Ga<sub>15</sub>CuAs<sub>15</sub>I (space group #8) was studied in r2SCANh, where its density equals 5.33 g/cm³ and its energy above competing phases equals 54 meV/atom. Within HSE06 (on a learned potential's structures, which DFT didn't relax again where its forces were small, with any size correction from that potential's own relaxations, and in HSE06's lattice), Sn3N4 (space group I-43d) (ion: Cu, by: interstitial, directions: 1) is found to have a migration barrier for interstitial Cu along the easiest path, by HSE06 of 0.66 eV.